| compound | space group | case | theory | remark | result |
|---|---|---|---|---|---|
| rutile TiO2 supercell (16 formula units) containing 1 oxygen vacancy and 1 Be substituting for Ti | - | lowest arrangement found, stress-free, space group P1, the ideal rutile cell's axes a ≤ b | DFT-LDA | not checked against measurements; the rutile cell is partly reconstructed; the rutile cell can't hold a distortion that may lower it; undoped rutile TiO2 comes out much too soft; includes local shifts around the defects | average Ti polar off-centering along a 0.004 Å; average Ti polar off-centering along b 0.007 Å; average polar displacement of Ti along c 0.039 Å |
| rearranged form of bare β-Ga2O3(010), after replacing 2.9 O per nm² by 2 F each | - | reaction O(surface) + F2(g) → 2 F(surface) + 1/2 O2(g), 1.37 nm² cell | RPBE//r2SCAN+rVV10 | not checked against measurements; a rebuilt layer, which a real surface needn't reach | mean reaction energy between zero coverage and this coverage -4.13 eV |
| AlH2(iPr-amd) adsorbed on Cu(111) | - | iPr-amd: N,N'-diisopropylacetamidinate | rev-vdW-DF2 | some starts fell apart, so it may be short-lived | longest intra-adsorbate Al-H bond length 1.79 Å |
| gaseous MoOCl(NEtMe) | - | name: chloro(ethylmethylamido)oxomolybdenum | ωB97M-V//ωB97X-D3(BJ) | a ground state's spin is unsure; spin-contaminated | energy of the relaxed cation relative to the cation at the neutral geometry -0.45 eV |
| gas-phase reaction Ta(iBu)F4 → TaF4 + iBu | - | - | a collision-limit estimate on PBE0-D3(BJ) | not checked against measurements | log10 of the upper limit to the high-pressure-limit rate constant (s⁻¹) at 200 °C -10.3; log10 of the upper limit to the high-pressure-limit rate constant (s⁻¹) at 300 °C -5.0; log10 of the upper limit to the high-pressure-limit rate constant (s⁻¹) at 400 °C -1.3 |
| SiBrCH3(a) → SiCH3(a) + Br(a) on the Si-terminated (111) face of TiSi2, Strukturbericht C54 | - | - | optB88-vdW//rev-vdW-DF2 | the same calculation in rev-vdW-DF2 missed its lab check | transition-state energy relative to the adsorbed reactant 0.39 eV |
| amorphous TiO2 with 4.1 OH per nm² | - | reaction O-H* + MoO2Cl2 → O-MoO2Cl* + HCl at a full inhibitor layer of butanethiol (bound by BuSH + OH* → C4H9S* + H2O; 2.7 per nm²), 1.46 nm² cell | HSE06-D3(BJ)//r2SCAN+rVV10 | not checked against measurements; one patch of a glass that a learned potential made; other bonds change too; the separated products may be too high | energy of the separated products relative to the separated reactants -0.55 eV |
| Hf0.5Zr0.5O2:Ge (polar orthorhombic, Pca2_1) with Ge on 3.12% of cation sites and 3.12% of O sites vacant, the vacancies uncompensated | - | stress-free, one quasi-random Zr16Hf15GeO62 cell, uniform polarization reversal with oxygen crossing the cation planes, through Pbcm | r2SCAN meta-GGA | not checked against measurements | ferroelectric switching barrier 147.7 meV per formula unit; E_reversed − E_initial (dopants fixed in place) 15.9 meV per formula unit; spontaneous polarization P_s (half the switched charge along c) 68.3 μC/cm² |
| gaseous Mn(C5Me5)2 | - | - | ωB97M-V//PBE0-D3(BJ) | - | energy of the sextet relative to the doublet 53.7 kJ/mol |
| α-quartz SiO2 | - | substitutional cadmium impurity at the silicon site | r2SCAN with HSE06 band edges + a polaron self-interaction correction | an unsure finite-size correction; the host's gap may be too narrow; the carriers probably lie mostly on the host's atoms | (-1/-2) charge transition level above the VBM 4.29 eV; (-1/-2) charge transition level below the CBM 3.50 eV |
| monoclinic HfO2 | No. 14 | substitutional arsenic impurity at the oxygen site, charge 0, spin 1/2, on the O site with 3 Hf at a mean 2.08 Å, about C1 symmetry, nucleus: O with 3 Hf at 2.07 to 2.21 Å, 2.59 Å from the atom with the most spin | HSE06 hybrid DFT | this charge is never the stable one | isotropic ¹⁷O HFCC -18.2 MHz; ¹⁷O dipolar hyperfine coupling T (A∥ = a_iso + 2T) -7.20 MHz; local spin population from Voronoi analysis 0.046 electrons; s-orbital spin population in the atom's PAW sphere 0.002 electrons; p-orbital spin population in the atom's PAW sphere 0.035 electrons |
| gas-phase dissociative ionization e⁻ + BMe2(NEt2) → BMe2⁺ + NEt2 + 2 e⁻ | - | - | r2SCAN-D4//ωB97X-D3(BJ) | not checked against measurements | reaction threshold energy from thermochemistry at 0 K 10.96 eV |
| the sublimation Ir4F20(s) → Ir4F20(g) | - | molecular crystal, space group P21/c, 2 formula units per primitive cell, hypothetical packing copied from the Rh analogue | rev-vdW-DF2 | this method missed its lab check on differences between like compounds | zero-point energy contribution to the sublimation enthalpy -3.6 kJ/mol |
| 3C-SiC | F-43m | Rh on Si's site, charge +1, no free-carrier scattering, 1e20 defects/cm³ | PBEsol (partly with r2SCAN force constants) + T-matrix and Boltzmann transport | the same calculation in r2SCAN missed its lab check on dopants that give free carriers; from a small supercell, whose images affect the defect strongly | mean inverse phonon lifetime at 2 THz from the defect mass difference alone 0.68 ns⁻¹; mean inverse phonon lifetime at 3 THz from the defect mass difference alone 5.3 ns⁻¹; mean inverse phonon lifetime at 4 THz from the defect mass difference alone 36 ns⁻¹; mean inverse phonon lifetime at 6 THz from the defect mass difference alone 280 ns⁻¹; mean inverse phonon lifetime at 8 THz from the defect mass difference alone 79 ns⁻¹; mean inverse phonon lifetime at 12 THz from the defect mass difference alone 59 ns⁻¹ |
| (22-43)[1-100] symmetric tilt grain boundary in hcp Ru | - | - | GGA-PBEsol | the same calculation in r2SCAN missed its lab check | interfacial energy of the grain boundary 2.248 J m⁻² |
| gas-phase dissociative electron attachment e⁻ + AlH(OMe) → AlH + OCH3⁻ | - | - | ωB97M-V//ωB97X-D3(BJ) | not checked against measurements | reaction threshold energy from thermochemistry at 0 K 1.77 eV |
| amorphous Ta2O5 film surface with an areal OH density of 4.7/nm² | - | reaction O-H* + Ru(acac)2(CO)2 → O-Ru(acac)(CO)2* + Hacac (Ru(acac)2(CO)2 = bis(acetylacetonato)dicarbonylruthenium), 1.27 nm² cell, gas at 10 Pa | transition-state theory on HSE06-D3(BJ)//r2SCAN+rVV10 | r2SCAN+rVV10 missed its lab check on sticking probabilities; crowded by its periodic images; one patch of a glass that a learned potential made; the saddle may be that of another motion; the slab has a lower form | log10(net TOF / s⁻¹) at 150 °C, without competing reactions -1.7; log10(net TOF / s⁻¹) at 250 °C, without competing reactions 1.0; log10(net TOF / s⁻¹) at 350 °C, without competing reactions 0.6; log10(net TOF / s⁻¹) at 450 °C, without competing reactions 0.0 |
| an O vacancy in amorphous InGaZnO4 of low density (4.75 g/cm³) | - | 168-atom sample no. 4 | HSE06 + transition-state theory with r2SCAN prefactors | a learned potential made the glass; not checked against measurements; corrected for the glass's own relaxation | log10 of the defect diffusivity in cm²/s, charge +2, 100 °C -21.1; log10 of the defect diffusivity in cm²/s, charge +2, 200 °C -16.8; log10 of the defect diffusivity in cm²/s, charge +2, 300 °C -14.1; log10 of the defect diffusivity in cm²/s, charge +2, 400 °C -12.2 |
| the aqueous cleavage of the Ga-As bond of Ga(OH)2(H2O)-AsH2 (a cluster model of GaAs) by HF2⁻ | - | 3 further explicit waters, etchant at 1 mol/L, a path on which the metal first binds the new group | r2SCAN-D4/SMD//B3LYP-D4 | this method missed its lab check; in ωB97M-V/SMD it lies below a neighboring minimum, so is no barrier from that side; the vibrations don't confirm a saddle; includes the metal's uptake of water; the metal may hold too few waters | free energy of the third transition state (Ga-As bond breaking) with respect to the isolated reactants at 25 °C -0.9 kJ/mol |
| gas-phase ligand-exchange TS for GeCl4 + SiH3N(CH3)2 → GeCl3N(CH3)2 + SiH3Cl | - | singlet path | ωB97X-D3(BJ) | - | modulus of the imaginary frequency ω‡ 215 cm^-1; Hirshfeld charge of the first reactant fragment -0.13 e |
| RuO2 (110), bare | - | reaction H2 → H* + H*, 1.18 nm² cell | r2SCAN+rVV10 | r2SCAN+rVV10's magnetism here may be an artefact | H–O separation at the saddle point for the bond that forms 1.47 Å; H-H distance at the transition state, for a bond that the reaction breaks 0.91 Å; lower bound on the saddle-point imaginary frequency 953 cm^-1; zero-point energy difference between the transition state and the separated reactants 0.11 eV |
| vacancy-compensated Bi-doped Pca2₁ HfO2, Bi on 12.5% of cation sites and vacancies on 3.12% of O sites | - | stress-free, one quasi-random Hf28Bi4O62 cell, single domain, axis 1 the long one and 3 along the polarization as counted from fluorite | HSE06 hybrid DFT | not checked against measurements | elastic constant C44 84 GPa; elastic constant C55 53 GPa; elastic constant C66 99 GPa |
| dissociative ionization of gaseous SiFCl2I into SiFClI + Cl⁺ + 2 e⁻ by electron impact | - | - | PBE0-D3(BJ)//ωB97X-D3(BJ) | not checked against measurements | reaction threshold energy from thermochemistry at 0 K 17.52 eV |
| an isolated pair of neutral Al and Hf atoms | - | lowest electronic state found, relative to the separate atoms | scalar-relativistic r2SCAN | not checked against measurements; lacks spin-orbit coupling, which matters here | interatomic potential energy U(r) at r = 0.9 Å 173.3 eV; interatomic potential energy U(r) at r = 1 Å 113.5 eV; interatomic potential energy U(r) at r = 1.1 Å 74.54 eV; interatomic potential energy U(r) at r = 1.2 Å 48.65 eV; interatomic potential energy U(r) at r = 1.3 Å 31.88 eV; interatomic potential energy U(r) at r = 1.4 Å 20.91 eV |